{"formula": "VCr5(010) surface", "sg": "Cmmm", "case": "t_film = 18.0 Å", "xc": "PBEsol", "WF [eV]": 4.88}
{"formula": "ZnSnSbBi(11-20) surface", "sg": "R3m", "case": "t_film = 6.8 Å", "xc": "EV93", "WF [eV]": 4.26}
{"formula": "Co3CuAl4(110) surface", "sg": "P2/m", "case": "t_film = 9.2 Å", "xc": "r2SCAN+rVV10", "WF [eV]": 4.68}
{"formula": "NbCu2(100) surface", "sg": "I4/mmm", "case": "t_film = 6.8 Å", "xc": "HSE06", "WF [eV]": 4.17}
{"formula": "LaZrCu", "sg": "Cmcm", "case": "(001) surface, 7.4 Å film", "xc": "PBEsol", "WF [eV]": 3.54}
{"formula": "TaSnSSe3", "sg": "Pm", "case": "sheet, 1 layer", "xc": "r2SCAN+rVV10", "remark": "doubtful", "WF [eV]": 5.27}
{"formula": "Mo2Al(10-11) surface", "sg": "P-3m1", "case": "t_film = 11.0 Å", "xc": "HSE06", "WF [eV]": 3.86}
{"formula": "Ta4Nb4Mo", "case": "(110)-oriented slab, thickness: approx. 14 Å, indexing: ordered cell, substitution: Ti for outermost Nb", "xc": "r²SCAN", "remark": "doubtful", "WF [eV]": 4.20}
{"formula": "Fe3Co2Pd(110) surface", "sg": "P4/mmm", "case": "t_film = 7.7 Å", "xc": "rMS-RPBEl", "WF [eV]": 4.62}
{"formula": "AuCu2(110) surface", "sg": "I4/mmm", "case": "t_film = 4.3 Å", "xc": "r2SCAN+SOC", "WF [eV]": 5.01}
{"formula": "TiVMoCo(110) surface", "sg": "F-43m", "case": "t_film = 10.5 Å", "xc": "r²SCAN", "WF [eV]": 4.61}
{"formula": "ordered Hf0.25Zr0.5Ti0.25N(110) surface", "sg": "P4mm", "case": "t_film = 6.7 Å", "xc": "r2SCAN+SOC", "WF [eV]": 2.16}